Relaxed structures from a DFT study of these cases:
- N on Si's site with added H near the interface of SiO2 on Si0.75Ge0.25(001) strained to Si
- N on Si's site near the interface of SiO2 on Si0.75Ge0.25(001) strained to Si

They can include metastable forms and reference structures, such as a clean host or a free molecule. Learned potentials proposed many of the starting structures, and made any amorphous part.

A periodic cell (Ge20H6NO69Si112, charge -1), relaxed in r2SCAN:
208
Lattice="10.8886 0 0 0 10.8886 0 0.5327 0.1803 30.2467" pbc="T T T"
O 2.806 8.236 0.125
O 8.316 2.749 0.237
Si 4.408 4.135 0.641
Si 1.649 7.141 0.578
Si 3.93 9.355 0.607
Si 1.278 1.324 0.699
Si 9.147 9.134 0.745
Si 7.248 1.598 0.758
Si 9.425 3.819 0.84
Si 7.452 7.416 0.754
Si 2.808 5.449 1.822
Si 5.574 8.245 1.924
Si 2.827 0.082 1.95
Si 8.314 5.566 1.969
Si 0.101 8.24 1.96
Si 5.688 2.801 2.056
Si 8.295 10.887 2.084
Si 0.039 2.645 2.167
Si 4.199 6.814 3.239
Si 4.212 1.442 3.314
Si 1.496 4.114 3.3
Si 1.474 9.597 3.329
Si 6.997 4.191 3.397
Si 9.701 6.851 3.368
Si 6.845 9.595 3.389
Si 9.61 1.316 3.511
Si 2.873 8.214 4.637
Si 2.875 2.808 4.69
Ge 0.143 5.456 4.747
Ge 5.53 5.494 4.732
Si 8.295 8.241 4.69
Ge 5.509 0.068 4.776
Si 8.312 2.797 4.773
Ge 0.128 10.862 4.827
Ge 1.521 1.445 6.127
Si 4.186 4.126 6.142
Ge 1.536 6.883 6.117
Ge 6.952 6.891 6.122
Si 4.158 9.544 6.123
Ge 6.927 1.457 6.168
Si 9.665 4.106 6.164
Si 9.601 9.533 6.177
Si 8.301 0.065 7.545
Si 0.136 2.779 7.536
Si 5.546 2.81 7.536
Si 2.874 5.502 7.53
Si 8.305 5.478 7.501
Si 10.986 8.195 7.509
Si 5.563 8.251 7.506
Si 2.841 10.919 7.504
Si 4.184 1.421 8.844
Si 1.453 9.569 8.845
Si 9.639 1.465 8.915
Si 1.515 4.12 8.878
Si 6.948 4.145 8.882
Si 9.653 6.824 8.876
Si 4.227 6.888 8.881
Si 6.94 9.581 8.883
Ge 5.543 0.079 10.234
Si 2.887 2.788 10.244
Si 8.303 8.191 10.222
Si 2.848 8.262 10.204
Si 8.319 2.87 10.304
Ge 11.001 5.432 10.277
Ge 5.593 5.508 10.284
Ge 10.977 10.916 10.262
Ge 1.504 1.44 11.638
Ge 6.933 1.472 11.649
Ge 1.561 6.825 11.615
Si 9.601 9.525 11.628
Si 4.157 9.613 11.603
Si 4.232 4.118 11.657
Ge 6.972 6.893 11.734
Si 9.623 4.215 11.803
Si 11.073 8.212 12.931
Si 2.914 0.115 13.033
Si 10.972 2.723 13.041
Si 2.923 5.466 13.046
Si 5.518 8.319 12.965
Si 8.127 10.792 12.952
Si 5.623 2.883 13.091
Si 8.415 5.724 13.293
Si 9.576 1.189 14.206
Si 1.484 4.121 14.336
Si 1.587 9.505 14.252
Si 4.25 1.5 14.418
Si 4.299 6.902 14.359
Si 6.925 9.397 14.432
Si 7.047 4.199 14.512
Si 9.842 7.311 14.709
Si 10.66 10.32 15.401
Si 8.331 2.541 15.657
Si 2.802 8.109 15.705
N 9.734 8.823 15.748
Si 2.933 2.906 15.771
Ge 11.022 5.442 15.823
Ge 5.518 10.867 15.75
Ge 5.804 5.774 15.881
O 11.075 0.167 16.811
O 2.111 1.992 16.892
Si 10.047 3.495 16.885
Si 7.245 0.963 17.057
Si 4.163 4.513 17.05
Si 1.786 6.503 17.14
Si 3.969 9.586 17.057
Si 8.711 8.964 17.166
Si 0.579 1.661 17.338
O 8.196 10.527 17.401
Ge 7.032 7.248 17.585
O 2.996 5.512 17.677
H 3.032 10.481 17.792
O 4.981 3.747 18.244
H 9.641 3.818 18.268
O 6.849 1.83 18.413
O 1.047 7.161 18.443
O 9.691 8.676 18.471
Si 5.312 8.525 18.626
O 0.465 1.49 18.937
Si 6.295 3.228 19.035
O 7.464 4.361 19.108
O 9.606 6.143 19.238
Si 10.535 7.486 19.183
Si 7.984 5.893 19.385
O 5.893 9.805 19.51
O 4.618 7.525 19.745
Si 10.9 1.203 20.433
O 5.79 2.962 20.541
O 9.284 1.091 20.685
O 10.948 8.006 20.665
O 0.632 10.655 20.897
O 7.754 6.21 20.983
Si 5.587 10.338 21.007
O 4.568 0.696 21.09
O 3.198 2.901 21.237
O 0.562 2.45 21.278
Si 4.496 7.604 21.357
Si 4.661 2.27 21.457
Si 10.864 9.337 21.572
O 6.982 10.85 21.63
O 2.979 7.189 21.742
Si 8.554 0.19 21.83
O 1.534 4.859 21.772
O 4.897 9.111 21.825
O 9.292 9.638 21.865
Si 1.778 3.245 21.954
O 5.48 6.582 22.126
Si 6.978 6.049 22.388
Si 2.297 6.01 22.611
O 6.964 4.496 22.863
O 5.17 2.504 22.983
O 0.742 9.09 22.971
O 8.756 0.925 23.254
O 3.484 5.224 23.383
O 1.733 2.744 23.486
O 7.62 6.93 23.598
O 1.334 6.652 23.735
Si 6.181 3.451 23.822
H 2.183 3.239 24.177
Si 0.614 8.029 24.175
O 9.961 7.703 24.443
Si 8.114 1.185 24.703
O 7.194 2.512 24.655
O 5.346 4.313 24.913
Si 3.953 5.117 24.911
Si 8.527 7.186 24.912
O 7.227 10.775 25.142
O 4.112 6.584 25.549
O 1.267 8.627 25.513
O 2.77 4.249 25.608
O 9.347 1.455 25.718
O 8.687 5.784 25.725
O 7.923 8.328 25.906
O 5.423 8.874 25.978
H 2.797 10.578 26.023
Si 6.892 9.555 26.159
O 0.754 2.736 26.425
Si 2.104 9.438 26.631
Si 4.538 7.686 26.656
Si 10.147 2.255 26.865
Si 2.038 3.595 26.889
O 9.32 3.611 27.216
Si 8.952 5.194 27.209
O 3.205 8.393 27.247
O 3.119 2.629 27.598
O 5.274 4.197 27.658
O 6.951 10.207 27.65
O 5.388 6.877 27.786
O 1.089 9.992 27.766
O 5.396 1.485 27.948
O 1.648 4.811 27.867
O 10.184 6.039 27.873
O 10.326 1.205 28.092
O 7.596 5.397 28.06
Si 4.579 2.847 28.253
Si 6.015 5.484 28.34
Si 6.165 0.265 28.707
Si 0.564 5.579 28.783
Si 11.021 10.798 28.791
O 9.921 9.775 29.408
O 1.344 6.804 29.494
O 5.096 10.234 29.505
H 7.712 7.362 29.562
O 7.221 0.97 29.698
O 4.444 3.132 29.842
O 10.883 4.521 29.849
O 5.768 5.395 29.944
H 2.332 2.465 29.969
O 0.968 0.391 30.081

A periodic cell (Ge20H6NO69Si112, net moment 1 μB), relaxed in r2SCAN:
208
Lattice="10.8886 0 0 0 10.8886 0 0.5327 0.1803 30.2467" pbc="T T T"
O 2.811 8.236 0.13
O 8.321 2.751 0.238
Si 4.41 4.137 0.637
Si 1.652 7.14 0.572
Si 3.934 9.356 0.606
Si 1.279 1.322 0.697
Si 7.454 7.413 0.749
Si 9.147 9.134 0.74
Si 7.252 1.599 0.75
Si 9.432 3.82 0.833
Si 2.811 5.451 1.82
Si 2.83 0.082 1.949
Si 5.579 8.244 1.921
Si 8.32 5.566 1.965
Si 0.103 8.241 1.954
Si 5.692 2.802 2.051
Si 8.297 10.888 2.078
Si 0.044 2.647 2.165
Si 4.203 6.814 3.235
Si 4.217 1.443 3.309
Si 1.501 4.115 3.297
Si 1.476 9.596 3.324
Si 7.002 4.191 3.391
Si 9.706 6.853 3.365
Si 6.85 9.596 3.385
Si 9.613 1.316 3.505
Si 2.877 8.214 4.631
Si 2.881 2.809 4.686
Ge 0.147 5.457 4.742
Ge 5.535 5.493 4.726
Si 8.302 8.244 4.688
Ge 5.513 0.068 4.77
Si 8.317 2.798 4.766
Ge 0.13 10.862 4.82
Ge 1.524 1.444 6.118
Si 4.191 4.126 6.138
Ge 1.541 6.882 6.111
Ge 6.956 6.891 6.113
Si 4.163 9.543 6.114
Ge 6.931 1.457 6.16
Si 9.67 4.106 6.157
Si 9.609 9.536 6.178
Si 8.304 0.071 7.542
Si 0.142 2.779 7.527
Si 5.551 2.808 7.531
Si 2.878 5.5 7.524
Si 8.31 5.481 7.49
Si 5.566 8.249 7.495
Si 10.996 8.196 7.506
Si 2.846 10.92 7.494
Si 4.184 1.421 8.837
Si 1.466 9.57 8.841
Si 9.646 1.47 8.911
Si 1.52 4.117 8.872
Si 6.951 4.15 8.872
Si 9.658 6.825 8.866
Si 4.232 6.888 8.874
Si 6.94 9.581 8.872
Ge 5.539 0.07 10.224
Si 2.89 2.784 10.239
Si 8.304 8.192 10.207
Si 2.857 8.258 10.202
Si 8.328 2.886 10.296
Ge 11.007 5.434 10.265
Ge 5.59 5.502 10.275
Ge 10.988 10.92 10.252
Ge 1.511 1.435 11.635
Ge 6.913 1.496 11.615
Ge 1.569 6.819 11.604
Si 9.619 9.51 11.606
Si 4.16 9.614 11.611
Si 4.232 4.114 11.655
Ge 6.989 6.877 11.716
Si 9.637 4.223 11.799
Si 11.08 8.199 12.921
Si 8.191 10.861 12.889
Si 2.902 0.103 13.044
Si 10.991 2.736 13.032
Si 2.923 5.461 13.042
Si 5.499 8.254 12.95
Si 5.622 2.883 13.093
Si 8.406 5.711 13.291
Si 9.588 1.228 14.207
Si 1.487 4.126 14.343
Si 1.566 9.494 14.261
Si 6.756 9.648 14.278
Si 4.232 1.51 14.41
Si 4.283 6.882 14.384
Si 7.035 4.197 14.519
Si 9.853 7.28 14.693
Si 10.612 10.312 15.371
Si 8.325 2.55 15.665
Si 2.784 8.1 15.714
N 9.613 8.826 15.672
Si 2.912 2.893 15.779
Ge 11.026 5.425 15.841
Ge 5.461 10.926 15.836
Ge 5.787 5.755 15.898
O 11.018 0.136 16.794
O 2.084 1.939 16.857
Si 10.045 3.481 16.903
Si 7.256 0.975 17.079
Si 4.152 4.485 17.068
Si 3.932 9.566 17.088
Si 1.787 6.487 17.16
Si 8.698 8.954 17.166
Si 0.556 1.622 17.332
O 8.176 10.514 17.384
Ge 7.007 7.25 17.593
O 2.995 5.495 17.691
H 2.99 10.469 17.805
O 4.981 3.713 18.243
H 9.643 3.805 18.286
O 6.872 1.83 18.434
O 9.719 8.666 18.421
O 1.054 7.149 18.458
Si 5.298 8.527 18.652
O 0.456 1.444 18.923
Si 6.301 3.227 19.052
O 7.459 4.372 19.087
O 9.596 6.153 19.228
Si 10.538 7.487 19.187
Si 7.979 5.896 19.385
O 5.879 9.818 19.508
O 4.621 7.521 19.766
Si 10.905 1.203 20.438
O 5.802 2.975 20.554
O 9.289 1.099 20.689
O 10.933 8.024 20.659
O 0.638 10.663 20.915
O 7.728 6.222 20.968
Si 5.585 10.354 21.014
O 4.57 0.715 21.087
O 0.578 2.474 21.235
O 3.208 2.925 21.232
Si 4.493 7.614 21.383
Si 4.664 2.286 21.469
Si 10.863 9.346 21.587
O 6.986 10.861 21.619
Si 8.556 0.202 21.839
O 1.536 4.877 21.763
O 2.976 7.204 21.758
O 4.895 9.127 21.828
Si 1.781 3.264 21.942
O 9.291 9.648 21.87
O 5.482 6.6 22.15
Si 6.98 6.057 22.396
Si 2.295 6.018 22.622
O 6.968 4.502 22.857
O 5.172 2.517 22.992
O 0.746 9.085 22.975
O 8.751 0.939 23.259
O 3.483 5.227 23.384
O 1.719 2.748 23.466
O 7.645 6.935 23.588
O 1.33 6.651 23.746
Si 6.187 3.464 23.829
H 2.17 3.227 24.169
Si 0.621 8.033 24.191
O 9.968 7.717 24.464
Si 8.109 1.19 24.712
O 7.196 2.522 24.662
O 5.356 4.337 24.913
Si 3.95 5.119 24.915
Si 8.533 7.192 24.919
O 7.217 10.779 25.136
O 1.286 8.638 25.516
O 2.777 4.228 25.599
O 4.09 6.585 25.56
O 9.34 1.451 25.729
O 8.685 5.788 25.728
O 7.917 8.332 25.904
O 5.417 8.872 25.969
H 2.807 10.593 26.04
Si 6.883 9.558 26.154
O 0.752 2.731 26.417
Si 2.113 9.45 26.642
Si 4.534 7.689 26.659
Si 10.147 2.256 26.868
Si 2.034 3.592 26.883
O 9.325 3.615 27.218
Si 8.949 5.195 27.211
O 3.21 8.403 27.262
O 3.108 2.63 27.61
O 6.943 10.209 27.645
O 5.263 4.2 27.659
O 1.64 4.819 27.846
O 5.39 6.88 27.784
O 1.092 9.997 27.774
O 5.39 1.489 27.949
O 10.175 6.045 27.884
O 10.33 1.213 28.101
O 7.592 5.391 28.061
Si 4.572 2.849 28.255
Si 6.011 5.485 28.337
Si 6.163 0.27 28.702
Si 0.565 5.581 28.776
Si 11.02 10.802 28.794
O 9.918 9.776 29.406
O 1.35 6.801 29.491
O 5.099 10.239 29.51
H 7.714 7.357 29.559
O 7.223 0.972 29.693
O 4.442 3.132 29.847
O 10.897 4.519 29.849
O 5.765 5.399 29.943
H 2.332 2.459 29.964
O 0.96 0.386 30.095

A periodic cell (Ge20H6NO69Si112, charge +1), relaxed in HSE06:
208
Lattice="10.8886 0 0 0 10.8886 0 0.5327 0.1803 30.2467" pbc="T T T"
O 2.851 8.197 0.166
O 8.351 2.726 0.27
Si 4.438 4.134 0.649
Si 1.687 7.109 0.593
Si 3.964 9.324 0.636
Si 1.306 1.275 0.703
Si 7.276 1.579 0.764
Si 7.494 7.382 0.773
Si 9.18 9.111 0.751
Si 9.468 3.788 0.852
Si 2.848 5.431 1.845
Si 5.62 8.21 1.939
Si 2.847 0.037 1.969
Si 8.355 5.532 1.982
Si 0.133 8.21 1.963
Si 5.715 2.78 2.055
Si 8.325 10.861 2.083
Si 0.085 2.61 2.172
Si 4.242 6.784 3.249
Si 4.247 1.408 3.306
Si 1.544 4.075 3.301
Si 1.505 9.552 3.34
Si 7.035 4.154 3.396
Si 9.745 6.814 3.367
Si 6.9 9.558 3.394
Si 9.647 1.282 3.505
Si 2.915 8.178 4.638
Si 2.922 2.77 4.688
Ge 0.189 5.416 4.738
Ge 5.571 5.455 4.73
Si 8.353 8.202 4.691
Ge 5.55 0.031 4.762
Si 8.352 2.76 4.763
Ge 0.157 10.825 4.822
Ge 1.563 1.4 6.111
Si 4.236 4.079 6.139
Si 9.709 4.064 6.146
Ge 1.589 6.832 6.108
Ge 6.993 6.856 6.108
Si 4.204 9.507 6.11
Ge 6.973 1.41 6.154
Si 9.667 9.478 6.187
Si 0.174 2.729 7.512
Si 5.598 2.762 7.527
Si 2.92 5.449 7.52
Si 8.359 5.45 7.468
Si 0.198 8.164 7.518
Si 5.595 8.204 7.491
Si 2.896 10.885 7.484
Si 8.329 10.879 7.522
Si 4.219 1.384 8.831
Si 7.007 4.114 8.84
Si 9.704 6.807 8.829
Si 9.695 1.366 8.857
Si 1.559 4.062 8.852
Si 4.272 6.833 8.871
Si 1.591 9.514 8.871
Si 6.948 9.535 8.875
Si 2.924 2.739 10.232
Si 8.355 2.765 10.194
Ge 11.057 5.424 10.211
Si 8.336 8.146 10.175
Ge 5.531 10.902 10.238
Ge 11.062 10.853 10.22
Ge 5.63 5.447 10.254
Si 3.003 8.228 10.279
Ge 1.6 1.328 11.623
Ge 6.899 1.481 11.569
Si 4.265 4.074 11.639
Si 9.729 4.051 11.614
Ge 1.629 6.777 11.584
Si 9.648 9.475 11.551
Ge 7.029 6.829 11.681
Si 4.33 9.536 11.785
Si 8.304 10.951 12.779
Si 0.241 2.745 12.946
Si 11.041 8.126 12.893
Si 8.313 5.327 13.039
Si 3.03 5.487 13.029
Si 5.576 2.793 13.094
Si 2.865 10.844 13.12
Si 5.848 8.282 13.167
Si 9.617 1.405 14.089
Si 9.976 6.482 14.133
Si 1.651 4.06 14.278
Si 4.25 1.369 14.432
Si 4.364 6.933 14.384
Si 1.367 9.433 14.36
Si 6.958 4.102 14.538
Si 7.35 9.733 14.51
Si 10.339 10.472 15.306
N 8.86 9.44 15.513
Si 8.288 2.512 15.668
Si 2.785 8.111 15.684
Si 2.955 2.791 15.805
Ge 11.103 5.272 15.795
Ge 5.594 10.85 15.837
Ge 5.781 5.751 15.921
O 10.834 0.19 16.746
O 2.001 1.902 16.82
Si 9.998 3.462 16.885
Si 4.135 4.46 17.073
Si 1.793 6.498 17.082
Si 3.934 9.582 17.051
Si 7.202 1.023 17.216
Si 8.492 9.129 17.199
Si 0.477 1.619 17.329
O 2.946 5.465 17.61
H 3.01 10.596 17.619
Ge 6.903 7.322 17.656
O 8.035 10.607 17.781
O 9.797 8.646 18.046
H 9.61 3.926 18.229
O 4.917 3.81 18.331
O 1.023 7.106 18.365
O 6.808 1.98 18.465
Si 5.18 8.568 18.716
O 0.396 1.417 18.909
Si 10.512 7.56 19.028
Si 6.245 3.345 19.126
O 7.411 4.475 19.119
O 9.534 6.267 19.182
Si 7.938 5.991 19.425
O 5.745 9.877 19.533
O 4.532 7.574 19.84
O 10.89 8.218 20.44
Si 10.873 1.284 20.451
O 5.766 3.06 20.619
O 9.265 1.184 20.723
O 7.731 6.285 21.009
O 0.625 10.778 20.98
O 4.537 0.785 21.135
O 0.558 2.603 21.143
Si 5.536 10.416 21.051
O 3.181 2.99 21.275
Si 4.629 2.351 21.524
Si 4.473 7.677 21.464
Si 10.832 9.414 21.524
O 6.965 10.912 21.585
Si 8.528 0.248 21.839
O 1.524 4.96 21.781
O 9.262 9.695 21.812
Si 1.738 3.344 21.937
O 2.969 7.269 21.862
O 4.878 9.191 21.887
O 5.495 6.672 22.191
Si 6.984 6.107 22.442
Si 2.286 6.059 22.686
O 6.95 4.55 22.887
O 0.706 9.022 22.874
O 5.149 2.564 23.038
O 8.718 0.926 23.282
O 1.604 2.8 23.443
O 3.47 5.241 23.417
O 7.681 6.964 23.623
O 1.315 6.671 23.813
Si 6.183 3.501 23.861
H 2.071 3.228 24.164
Si 0.62 8.083 24.178
O 9.98 7.798 24.525
Si 8.087 1.2 24.735
O 7.194 2.544 24.665
O 5.355 4.363 24.948
Si 3.936 5.116 24.947
Si 8.557 7.231 24.96
O 7.187 10.801 25.171
O 1.341 8.787 25.419
O 2.772 4.198 25.605
O 4.064 6.577 25.594
O 9.322 1.463 25.742
O 8.735 5.828 25.758
O 7.908 8.357 25.931
O 5.408 8.863 25.995
H 2.868 10.664 26.123
Si 6.863 9.568 26.178
O 0.752 2.707 26.436
Si 2.131 9.503 26.631
Si 4.513 7.688 26.68
Si 10.139 2.254 26.881
Si 2.029 3.576 26.894
O 9.337 3.626 27.227
Si 8.96 5.206 27.233
O 3.183 8.412 27.251
O 3.104 2.635 27.64
O 5.266 4.191 27.684
O 1.069 10.001 27.748
O 6.924 10.21 27.669
O 1.624 4.812 27.837
O 5.36 6.873 27.809
O 5.378 1.484 27.995
O 7.583 5.402 28.047
O 10.17 6.038 27.952
O 10.312 1.204 28.11
Si 4.568 2.85 28.282
Si 6.007 5.485 28.345
Si 6.162 0.268 28.733
Si 0.578 5.56 28.801
Si 11.017 10.794 28.788
O 9.937 9.757 29.423
O 1.386 6.759 29.524
H 7.756 7.313 29.587
O 5.119 10.232 29.558
O 7.233 0.965 29.713
O 4.439 3.143 29.871
O 10.937 4.49 29.879
H 2.399 2.407 29.994
O 5.788 5.392 29.955
O 0.972 0.373 30.083

A periodic cell (Ge20H6NO69Si112, net moment 1 μB), relaxed in HSE06:
208
Lattice="10.8886 0 0 0 10.8886 0 0.5327 0.1803 30.2467" pbc="T T T"
O 2.852 8.192 0.162
O 8.352 2.719 0.267
Si 1.689 7.104 0.599
Si 3.965 9.318 0.64
Si 1.309 1.272 0.708
Si 4.441 4.131 0.655
Si 7.277 1.575 0.77
Si 7.497 7.378 0.777
Si 9.183 9.108 0.755
Si 9.468 3.781 0.856
Si 2.85 5.426 1.85
Si 5.621 8.205 1.943
Si 2.848 0.03 1.973
Si 8.356 5.525 1.984
Si 0.135 8.205 1.967
Si 5.717 2.776 2.059
Si 8.326 10.856 2.088
Si 0.084 2.604 2.175
Si 4.249 1.401 3.311
Si 1.546 4.067 3.306
Si 4.244 6.779 3.255
Si 1.507 9.546 3.347
Si 7.037 4.149 3.402
Si 9.748 6.805 3.37
Si 6.901 9.552 3.398
Si 9.648 1.277 3.51
Si 2.916 8.171 4.646
Si 2.923 2.761 4.693
Ge 0.191 5.409 4.745
Ge 5.573 5.449 4.737
Si 8.355 8.192 4.692
Si 8.354 2.754 4.77
Ge 0.158 10.819 4.829
Ge 5.551 10.913 4.769
Ge 1.565 1.394 6.12
Si 4.236 4.072 6.144
Ge 1.591 6.824 6.117
Ge 6.997 6.85 6.115
Si 4.205 9.499 6.118
Ge 6.976 1.403 6.161
Si 9.711 4.058 6.154
Si 9.668 9.466 6.187
Si 0.176 2.722 7.521
Si 5.601 2.757 7.532
Si 2.921 5.438 7.528
Si 8.363 5.446 7.478
Si 0.196 8.156 7.526
Si 5.597 8.195 7.498
Si 2.896 10.876 7.493
Si 8.332 10.864 7.523
Si 4.222 1.377 8.835
Si 7.012 4.106 8.847
Si 9.705 6.801 8.845
Si 9.697 1.346 8.855
Si 1.555 4.06 8.865
Si 4.275 6.824 8.877
Si 1.592 9.503 8.88
Si 6.952 9.525 8.883
Si 2.927 2.732 10.235
Si 8.367 2.751 10.189
Ge 11.059 5.419 10.228
Si 8.335 8.142 10.193
Ge 11.061 10.839 10.231
Ge 5.532 10.894 10.244
Ge 5.638 5.444 10.261
Si 2.997 8.207 10.286
Ge 1.599 1.323 11.626
Ge 6.899 1.481 11.568
Si 9.71 4.043 11.615
Si 4.263 4.076 11.641
Ge 1.601 6.801 11.61
Si 9.657 9.464 11.576
Ge 7.04 6.808 11.702
Si 4.325 9.526 11.784
Si 8.308 10.956 12.779
Si 0.251 2.755 12.936
Si 10.996 8.078 12.933
Si 8.363 5.332 13.044
Si 3.022 5.487 13.021
Si 5.575 2.791 13.095
Si 2.859 10.832 13.122
Si 5.855 8.285 13.168
Si 9.625 1.419 14.081
Si 1.654 4.061 14.289
Si 9.759 6.657 14.325
Si 1.344 9.425 14.347
Si 4.253 1.357 14.428
Si 4.357 6.939 14.374
Si 6.973 4.11 14.513
Si 7.351 9.75 14.516
Si 10.346 10.496 15.311
N 8.85 9.508 15.535
Si 8.301 2.526 15.667
Ge 11.098 5.282 15.726
Si 2.766 8.105 15.676
Si 2.965 2.789 15.785
Ge 5.598 10.848 15.838
Ge 5.785 5.752 15.901
O 10.84 0.217 16.752
O 2.016 1.916 16.826
Si 10.016 3.496 16.872
Si 3.925 9.575 17.037
Si 4.133 4.468 17.053
Si 1.764 6.473 17.055
Si 7.206 1.036 17.207
Si 8.489 9.158 17.207
Si 0.485 1.65 17.322
O 2.94 5.463 17.596
Ge 6.904 7.336 17.634
H 3.012 10.592 17.619
O 8.024 10.624 17.816
O 9.792 8.669 18.06
H 9.602 3.931 18.221
O 4.906 3.832 18.332
O 1.018 7.107 18.352
O 6.8 1.997 18.456
Si 5.176 8.567 18.699
O 0.41 1.443 18.91
Si 10.513 7.565 19.013
Si 6.237 3.36 19.112
O 7.402 4.491 19.126
O 9.529 6.279 19.186
Si 7.93 6.011 19.409
O 5.733 9.877 19.531
O 4.54 7.574 19.839
Si 10.872 1.29 20.438
O 10.9 8.214 20.435
O 5.76 3.067 20.61
O 9.264 1.185 20.716
O 7.725 6.303 21.002
Si 5.532 10.417 21.042
O 0.622 10.782 20.971
O 4.535 0.787 21.138
O 0.545 2.599 21.164
O 3.175 2.989 21.278
Si 4.629 2.356 21.513
Si 4.476 7.681 21.457
Si 10.832 9.414 21.507
O 6.962 10.911 21.582
Si 8.526 0.246 21.825
O 1.521 4.959 21.784
O 9.261 9.694 21.802
Si 1.733 3.342 21.939
O 2.971 7.271 21.861
O 4.876 9.196 21.889
O 5.492 6.679 22.203
Si 6.986 6.117 22.431
Si 2.286 6.062 22.68
O 6.955 4.559 22.883
O 0.7 9.03 22.866
O 5.149 2.573 23.029
O 8.717 0.919 23.274
O 3.467 5.242 23.416
O 1.606 2.807 23.451
O 7.686 6.968 23.619
Si 6.185 3.506 23.849
O 1.315 6.677 23.807
H 2.083 3.239 24.163
Si 0.622 8.09 24.168
O 9.985 7.804 24.531
Si 8.088 1.201 24.724
O 7.196 2.546 24.654
O 5.359 4.365 24.943
Si 3.939 5.117 24.943
Si 8.56 7.234 24.955
O 7.187 10.805 25.171
O 1.349 8.794 25.407
O 2.777 4.201 25.608
O 4.068 6.579 25.59
O 9.323 1.467 25.731
O 8.739 5.832 25.756
O 7.909 8.36 25.927
O 5.409 8.865 25.997
H 2.871 10.666 26.13
Si 6.865 9.571 26.177
O 0.755 2.706 26.436
Si 2.131 9.503 26.627
Si 4.516 7.687 26.678
Si 10.14 2.253 26.875
Si 2.032 3.576 26.895
O 9.338 3.626 27.219
Si 8.963 5.206 27.23
O 3.183 8.409 27.246
O 3.107 2.634 27.639
O 5.269 4.187 27.681
O 1.065 9.996 27.741
O 6.926 10.211 27.668
O 1.624 4.81 27.837
O 5.361 6.869 27.806
O 5.377 1.48 27.996
O 7.583 5.399 28.041
O 10.172 6.036 27.95
O 10.309 1.198 28.099
Si 4.57 2.847 28.284
Si 6.008 5.481 28.345
Si 6.162 0.264 28.737
Si 0.578 5.555 28.806
Si 11.017 10.792 28.786
O 9.94 9.757 29.424
O 1.387 6.754 29.526
H 7.761 7.311 29.59
O 5.119 10.225 29.556
O 7.233 0.963 29.713
O 4.443 3.143 29.87
O 10.933 4.482 29.874
H 2.406 2.407 30.004
O 5.79 5.387 29.953
O 0.98 0.378 30.069
